{"compound": "Au2CuSn4", "space_group": "C2/m", "method": "HSE", "remark": "doubtful: it includes the strain energy of another functional's geometry", "ΔE_f [eV/atom]": -0.07}
{"compound": "Ta3NbCr8", "space_group": "P-4m2", "method": "LAK", "remark": "doubtful: it includes the strain energy of another functional's geometry", "ΔE_f [eV/atom]": 0.30}
{"compound": "Mg6SSeTe4", "space_group": "C2", "method": "HSE", "ΔE_f [eV/atom]": -1.09}
{"compound": "Au4HfPd4", "space_group": "I4/mmm", "method": "r²SCAN", "ΔE_f [eV/atom]": -0.47}